Calculated properties

| compound | system | functional | average anion displacement during polarization switching, measured against the cations [Å] | path-averaged effective charge of an anion [e] |
|---|---|---|---|---|
| polar orthorhombic (Pca21) HfO2 with Ba on 6.25% of the cation sites and compensating vacancies on 3.12% of the O sites | (111) film at -2% biaxial strain, one quasi-random Hf30Ba2O62 cell, uniform polarization reversal with oxygen crossing the cation planes, through Pbcm | r2SCAN+rVV10 | 0.603 | -2.06 |
| polar orthorhombic (Pca21) Hf0.5Zr0.5O2 with Sr on 3.12% of the cation sites and compensating vacancies on 1.56% of the O sites | (001) film at +2% biaxial strain, one quasi-random Zr16Hf15SrO63 cell, uniform polarization reversal with oxygen crossing the cation planes, through Pbcm | r2SCAN+rVV10 | 0.723 | -2.08 |
| polar orthorhombic Hf0.5Zr0.5O2 (space group 29) with cation-site Ho at 6.25% and compensating O vacancies on 1.56% of the O sublattice | unstressed, a single quasi-random Hf15Zr15Ho2O63 supercell, uniform P reversal in which polar and spacer layers trade places | r2SCAN+rVV10 | 0.535 | -1.96 |
| polar orthorhombic Hf0.5Zr0.5O2 (space group 29) with cation-site Lu at 6.25% and compensating O vacancies on 1.56% of the O sublattice | (111) layer under equibiaxial strain of -2%, one Hf15Zr15Lu2O63 special quasi-random cell, domain-wall-free switching through Pbcm with oxygen displaced across the cation layers | r2SCAN+rVV10 | 0.680 | -2.02 |
| wurtzite ZnO with Cd on 25% of the cation sites | (0001) film at -1% biaxial strain, one quasi-random Zn36Cd12O48 cell, uniform polarization reversal through the layered hexagonal structure | r2SCAN+rVV10 | 1.327 | -1.98 |
| selenium-substituted Zn0.67Mg0.33O in the wurtzite structure at an anion-site concentration of 4.17% | unstressed, one Zn32Mg16O46Se2 SQS, uniform polarity inversion across the flat-layer hexagonal state | r2SCAN+rVV10 | 1.204 | -1.99 |
| Pca21 Hf0.5Zr0.5O2 with Se replacing 3.12% of the anions | stress-free, single Hf16Zr16O62Se2 special quasirandom structure, collective polarization reversal through the Pbcm intermediate with oxygen crossing the cation planes | r2SCAN+rVV10 | 0.585 | -2.06 |